DFT results

Formula; Space group; System; Method; Remark; Result
amorphous 1:1:4 indium-gallium-zinc oxide; -; "O atom (bonded to 2 Ga and 1 Zn; 3.23 Å from the defect) at an O vacancy (charge +2; the missing O was bonded to 1 Ga and 3 Zn; nearest metals Zn at 2.2 Å, Zn at 2.4 Å, Ga at 2.4 Å, Zn at 2.6 Å and Ga at 3.1 Å)"; r2SCAN; "such values missed their lab check; a learned potential made the glass"; "electric quadrupole coupling constant C_Q of the O-17 nucleus 4.03 MHz; quadrupole asymmetry parameter η 0.38"
heavily bismuth-doped 3C-SiC (F-43m) with 0.926% silicon-site substitution (4.5×10²⁰ cm⁻³); -; periodically doped with neutral impurities, r2SCAN cell parameters from before doping, excluding SOC; r2SCAN; the same calculation in HSE06 missed its lab check; "calculated band gap change of the undoped host at the same electron concentration in a jellium background -0.004 eV; electron optical effective mass (undoped host, same electron concentration, jellium background) 0.326 mₑ; intraband plasma frequency of the pure host at equal electron doping with a homogeneous neutralizing background 1.38 eV"
intermediate in the gas-phase exchange of ligands between RhCl(PF₃)₂ and AlH(CH₃)₂ to give RhH(PF₃)₂ and Al(CH₃)₂Cl; -; S = 0, new bonds formed and old bonds not yet broken; ωB97X-D3(BJ); -; "Rh-Cl bond length (bond that breaks during the reaction) 2.39 Å; Mayer bond index of the Rh-Cl bond that the reaction cleaves 0.52; Al-H bond length (bond that breaks during the reaction) 1.80 Å; Mayer bond index of the Al-H bond that the reaction cleaves 0.35; r_Rh–H (bond formed during the reaction) 1.68 Å; Mayer bond order of the Rh–H bond formed in the reaction 0.52"
clean Mo(110); -; "MoCl5 adsorbed on a full inhibitor layer of CF3COOH (bound by CF3COOH → C2OF3* + O* + ½ H2; 3.9 per nm²), 1.54 nm² surface unit cell"; r2SCAN+rVV10; -; "d(Cl_mol···O_inh), shortest 3.07 Å; height of the precursor Mo atom above the topmost heavy atom of the undisturbed layer 1.3 Å; sum of the Bader net atomic charges over the adsorbed molecule 0.01 e"
rock salt GaN with Mg on 4.17% of the cation sites and Si on 4.17% of the cation sites; -; stress-free, one quasi-random Ga44Mg2Si2N48 cell; r2SCAN+rVV10; -; unit-cell volume per cation site 18.55 Å3
an O vacancy with added F near the interface of amorphous Al2O3 on amorphous In3GaZn2O8; -; 0.6 Å into the amorphous In3GaZn2O8 from interface 2; HISS; "one site in one model; a lower structure may be missing; not checked against measurements"; "F binding energy with EF at the valence band edge of a-In₃GaZn₂O₈ (free-atom reference, positive = bound) 3.26 eV; energy released on binding a free F atom, with the Fermi level at mid-gap of amorphous In₃GaZn₂O₈ 4.85 eV; binding energy of F relative to a free F atom (positive if bound), Fermi level at the CBM of amorphous In₃GaZn₂O₈ 6.44 eV"
NiSi; Pnma; Y migration by the vacancy mechanism, on Ni's site, paired with a vacancy of Ni, axes b < a < c, rich limits set by the pure elements or spontaneous vacancies, ignoring other compounds; RPBE on r2SCAN geometries; "the same calculation in r2SCAN missed its lab check; diffusion in real samples may be far faster"; "activation energy for diffusion including vacancy formation in the nickel-rich limit 2.40 eV; activation energy for diffusion including vacancy formation in the silicon-rich limit 1.48 eV"
amorphous 1:3:6 indium-gallium-zinc oxide; -; "O atom (bonded to 1 Ga and 3 Zn; 3.57 Å from the defect) at an O vacancy holding one H (charge +1; as H on metal; the missing O was bonded to 1 In and 2 Zn; nearest metals Zn at 1.9 Å, In at 2.1 Å, Zn at 2.4 Å, Zn at 3.0 Å and Zn at 3.0 Å)"; r2SCAN; "not checked against measurements; a learned potential made the glass; without the cell's charged background, about 0.2 eV higher per unit of positive charge; with the core hole its sign may differ"; "initial-state O 1s core-level binding energy shift relative to the O average in the defect-free film 0.51 eV; change in the atom's initial-state O 1s binding energy on introducing the defect 0.12 eV"
clean (001) surface of C54-TiSi₂; -; "reaction [C4H9S]* + MoCl5 → Cl* + [C4H9S]MoCl4 at a full inhibitor layer of butanethiol (bound by BuSH → C4H9S* + H*; 5.1 per nm²), less one molecule per cell,, at a gas pressure of 10 Pa, in a 1.57 nm² simulation cell"; transition-state theory on r2SCAN+rVV10; "not checked against measurements; no saddle was found; the products lie above the transition state; the slab has a lower form; with estimated vibrations"; log10 of the probability of reaction per gas-surface collision at 400 °C -0.1
clean (2×4)-reconstructed (001) surface of GaP with mixed dimers; -; "reaction AsH3(g) → AsH2* + H* (dissociative adsorption; AsH2 goes to the Ga atom and H to the P atom) at the two atoms of one dimer (bare Ga and bare P), surface cell area 2.36 nm²"; ωB97M-V//r2SCAN+rVV10; not checked against measurements; "energy of adsorption before reaction, with negative values for bound states -0.52 eV; reaction energy relative to the separated reactants -1.12 eV"
HfZrO4; P-1; Ti on Hf's site, an ordered alloy, in the growth that favours it most, with chemical potentials relative to the elements of -7.8 eV for Ti and -9.21 eV for Hf; r2SCAN with HSE06 band edges; not checked against measurements; "formation energy E_f of the defect with charge 0 for a Fermi level at the top of the valence band 0.46 eV; formation energy E_f of the defect with charge -1 for a Fermi level at the top of the valence band 4.45 eV; formation energy E_f of the defect with charge -2 for a Fermi level at the top of the valence band 9.38 eV; formation energy with the Fermi level at midgap 0.46 eV"
a free-standing (-101) film of 8 cation layers cut from monoclinic (P21/c) HfO2; -; with 2 × (O replaced by 2 F) on each face per 35 Å² cell; r2SCAN+rVV10; not checked against measurements; "mean surface M–(μ_3-O) bond distance 2.06 Å; mean Bader charge qB of μ_3-O at the surface -1.29 e"